Calculated properties

1. thermal ALD of NiAl on Al/Ni-terminated NiAl(110) from Ni(tmeda)Cl2, then AlH(CH3)2, doses: 10 Pa for 2 s then 100 Pa for 10 s, with 5 s purges, tmeda: tetramethylethylenediamine: a mean-field microkinetic model on optB88-vdW//rev-vdW-DF2 (worse than guessing on published processes) (remark: this model missed its lab check; the model has no sink for the precursor's carbon, so any that stays limits growth; saturation is unsure, as dense layers rebuild the surface; no growth of NiAl, with solid C favoured; that may be false, as this functional puts deposition too far uphill) net growth per cycle (GPC) of Ni at 100 °C 0.00 atoms/nm²
2. TS3 of the aqueous SiF3-N(SiH3)2 + HF2⁻ reaction (Si–N cleavage, cluster model of SiN_x), no further explicit waters, etchant at 1 mol/L, associative path; at this point: Si-N breaks: ωB97M-V/SMD//B3LYP-D4 IAO partial charge of the central Si 2.08 e, partial charge on the leaving nitrogen from intrinsic atomic orbital analysis -1.19 e
3. the reaction Si3H8* → SiH3SiHSiH3* + H* on Ni/Si-terminated NiSi(111) precovered with 1.9 (Cp) per nm², 1.54 nm² cell: harmonic transition-state theory on optB88-vdW//rev-vdW-DF2 (remark: the same calculation in rev-vdW-DF2 missed its lab check on clean surfaces' barriers; the saddle has no imaginary mode on a rigid slab; getting through the layer probably has a higher barrier) log10 of the forward rate constant in s⁻¹ at 200 °C 9.6, log10 of the forward rate constant in s⁻¹ at 300 °C 9.9, log10 of the forward rate constant in s⁻¹ at 400 °C 10.2, 300 °C reverse rate constant per site at unit coverages, log10(k/s⁻¹) -1.7, log10 of the reactive sticking probability at 300 °C, assuming no blocking by the layer -0.4
4. polar orthorhombic (Pca21) Hf0.5Zr0.5O2 with Sr on 3.12% of the cation sites and compensating vacancies on 1.56% of the O sites, film constrained in plane to the (111) net of the polar phase, biaxially strained by -1%, own lowest-energy orientation, alloy modeled by one Zr16Hf15SrO63 SQS: HSE06 on r²SCAN+rVV10 geometries (remark: not checked against measurements) calculated bandgap energy (counting any defect levels) 5.18 eV
5. hydroxylated monoclinic HfO2(001) surface (7.6 bridging OH/nm²), surface Hf atom (bonded to 6 O, and to C of the adsorbate; 1.2 Å below the adsorbate-free surface's top heavy atom) beside intact adsorbed HfCp(NMe2)3, at a coverage of 0.95/nm²: r²SCAN+rVV10 (remark: partly dissociated, with a bond stretched by over 18%; at best metastable, as a reacted form is lower) min. Hf-O bond distance 1.97 Å, Hf-O bond length (max) 2.20 Å, Hf–C bond length to the adsorbate 2.78 Å
6. (10-10) α-quartz SiO2 bearing 7.6 vicinal OH groups per nm², etch step (*O)SiF3 + HF(g) → *OH + SiF4(g) (HF breaking the last Si-O back bond; once the site has reacted with 2 HF), 1.31 nm² surface cell: rev-vdW-DF2//r²SCAN+rVV10 (remark: r2SCAN+rVV10 missed its lab check on barriers) intrinsic activation barrier (referenced to the adsorbed reactants) 1.23 eV, saddle-point energy relative to the separated-reactant asymptote 0.66 eV, energy barrier for the back reaction from the adsorbed product complex 1.18 eV
7. N impurity at a Σ19 [1-10](331) symmetric tilt GB in fcc Cu, one solute per 1.11 nm² of boundary area: r2SCAN meta-GGA (remark: not checked against measurements) FS segregation energy with the solute in its most stable site on either fracture surface, interstitial site in bulk Cu as zero (negative = bound) -1.10 eV
8. gas-phase formation of Ta(CH3S)Cl4 and HCl from TaCl5 and CH3SH by protonolysis: ωB97X-D3(BJ) reaction entropy ΔS_r (298 K, 1 bar) -14.0 J/(mol K), ZPE correction to ΔH_rxn -2.7 kJ mol⁻¹